According to r2SCAN, Rh3Cu2Sb (space group P-3m1) has an average volume of rhodium atoms by Bader partitioning of 15.7 Å^3, an average volume of copper atoms by Bader partitioning of 10.9 Å^3 and an average volume of antimony atoms by Bader partitioning of 15.1 Å^3.

At the r2SCAN+rVV10 level, hexagonal K3Sb shows an average volume of potassium atoms by Bader partitioning of 27.8 Å^3 and an average volume of antimony atoms by Bader partitioning of 82.8 Å^3.

According to r2SCAN, Sc8C3OSe4 (space group R-3m) has an average volume of scandium atoms by Bader partitioning of 10.2 Å^3, an average volume of carbon atoms by Bader partitioning of 18.6 Å^3, an average volume of oxygen atoms by Bader partitioning of 15.0 Å^3 and an average volume of selenium atoms by Bader partitioning of 26.0 Å^3.

According to r2SCAN, Pd5ZnIn4 (space group P4/mmm) has an average volume of palladium atoms by Bader partitioning of 18.2 Å^3, an average volume of zinc atoms by Bader partitioning of 12.0 Å^3 and an average volume of indium atoms by Bader partitioning of 16.1 Å^3.